Formula  Space group  Case  Theory  Remark  Result
bare Mo(110)  -  C atom (bonded to 3 H and N; C-N 1.45 Å) of intact adsorbed Mo(NMe2)4, coverage 0.89 per nm²  RPBE ΔSCF on r2SCAN+rVV10 geometries  its lab check passed, but had no case like this; partly dissociated, with a bond stretched by over 18%; the hole is probably overscreened in this small cell; a charge-transfer final state, so the main line may lie higher  C 1s core-level binding energy (CLBE, Fermi-level reference, aligned to one measured peak) 286.33 eV
otherwise clean InN(10-10)  -  reaction H2(g) + CH3* → H* + CH4(g) (exchange with a surface group; the molecule's H atom bonds to the surface group's C atom, and the rest of the molecule stays on the surface) at a surface In atom, a neighbouring N bears H, 1.61 nm² cell  transition-state theory on rev-vdW-DF2//r2SCAN+rVV10  not checked against measurements  decadic logarithm of the rate per available site in 1/s, from the gas phase over the barrier, at 1 Torr and 400 °C -4.3; decadic logarithm of the rate per available site in 1/s, from the gas phase over the barrier, at 1 Torr and 550 °C -3.0; decadic logarithm of the rate per available site in 1/s, from the gas phase over the barrier, at 1 Torr and 700 °C -2.0
OH-terminated m-ZrO$_{2}$($\bar{1}$11) (4.5 bridging OH nm⁻²)  -  C atom (bonded to 3 H and C; one of 2 alike) of intact adsorbed acetylacetone (enol), areal coverage of 0.75 per square nanometer  HSE06 ΔSCF on r2SCAN+rVV10 geometries  not checked against measurements; at best metastable, as a reacted form is lower; a bond of the surface opens  C 1s binding energy shift referenced to gas-phase 2,4-pentanedione (C bonded to 3 H and C), mean over 2 such atoms -1.30 eV
clean Cu(111)  -  surface Cu atom (bonded to 9 Cu, and to I and In of the adsorbate; level with the adsorbate-free surface's top heavy atom) beside reacted InI3 (split into In (on Cu) and 3 × I (on Cu)), areal coverage of 1.14 per square nanometer  r2SCAN+rVV10  other products may be lower  shortest Cu-Cu bond distance 2.49 Å; max. Cu-Cu bond distance 2.55 Å; Cu–I bond length to the adsorbate 2.82 Å; Cu–In bond length to the adsorbate 2.93 Å
amorphous Al$_{2}$O$_{3}$ surface with OH at an areal density of 7.2 nm⁻²  -  F atom (in a molecule with no bond to the surface; bonded to C; F-C 1.35 Å; one of 2 alike) of intact adsorbed hexafluorobutadiene, areal coverage of 0.90 per square nanometer  r2SCAN on r2SCAN+rVV10 geometries  one small patch, and a learned potential made the glass; the surface is metastable, as it has a lower form  Bader effective charge of fluorine in the ground state -0.64 e; final-state Bader charge of F, including the core-hole charge 0.07 e; Bader electrons gained by the adsorbate upon core-hole creation (overestimates the charge transfer) 0.06; spread of the F 1s initial-state shifts across like atoms (highest minus lowest) 0.47 eV
ordered AlSb$_{0.75}$As$_{0.25}$  P$\bar{4}$3m  B$_\text{As}$ center, ordered phase of the alloy  HSE06  -  nearest-neighbour distance d$_{NN}$ of B (neighbour: Al), charge 0 2.11 Å; magnitude of the B displacement from its lattice site for defect charge 0 0.06 Å; nearest-neighbour distance d$_{NN}$ of B (neighbour: Al), charge -1 2.11 Å; magnitude of the B displacement from its lattice site for defect charge -1 0.00 Å; nearest-neighbour distance d$_{NN}$ of B (neighbour: Al), charge -2 2.11 Å; magnitude of the B displacement from its lattice site for defect charge -2 0.01 Å
MoSSe bilayer (SeMoS/SMoSe from the bottom) with AbA AbA registry  -  biaxial strain ε = +4%, site order: bottom to top, uppercase = anion  HSE06-D3(BJ) on r2SCAN+rVV10 geometries  not checked against measurements; sensitive to the layer spacing, which this method didn't relax  relative energy with respect to AbA BcB stacking 137.28 meV per unit cell
ordered Hf$_{0.5}$Zr$_{0.5}$O$_{2}$  Pc  Al$_\text{Hf}$–Si$_\text{Hf}$ complex, polar orthorhombic phase, Hf and Zr in alternate (001) planes, charge -1, C1 symmetry, local vibrational mode: the 3rd highest of 3  HSE06 at r2SCAN's lattice  its lab check passed, but had no case like this  ω$_{harm}$ 856 1/cm